Calculated properties

* ZnPt2TiLa [I-4m2], +2.25% biaxial strain parallel to (100), zero out-of-plane strain: OFR2 calculated energy gap 0.00 eV
* GaNiMo2 [F-43m], fixed Fe2NiGa cell: HSEsol calculated energy gap 0.00 eV
* CoK2F2Br2 [C2/m], ε_biax = +2% in the (001) plane: HSE06 (remark: doubtful: two programs disagree under PBEsol) calculated energy gap 4.68 eV
* 3R-MoS2, [11-20] axis strained uniaxially by +3%: HSE06+D3(BJ) calculated energy gap 1.26 eV
* YBi3Se4F4 [P3m1]: HSE06+D3(BJ) calculated energy gap 2.45 eV
* Sn3HfSSe7 [P3m1], ε_biax = +2.4% in the (0001) plane: r2SCAN+D3(BJ) calculated energy gap 0.78 eV
* In4AsSb3 [I-42m]: HSE06 calculated energy gap 0.26 eV
* HgMgTe2 [P-4m2]: revPBE0 calculated energy gap 2.06 eV
* PbK2Se2O8 [R-3m], ε_biax = -2.4% in the (11-20) plane: TPSSh calculated energy gap 4.72 eV
* SnGe [C2/m], at 4 GPa: HSE06 calculated energy gap 0.42 eV
* AgIr2Cu [P4/mmm], on the lattice of RuIr2Cu: r2SCAN+rVV10 calculated energy gap 0.00 eV
* PbPdF6 [R-3], +2% biaxial strain parallel to (0001), zero out-of-plane strain: HSE06 (remark: doubtful: it relaxed to a cell whose proportions differ from the given one's by over 8%) calculated energy gap 3.52 eV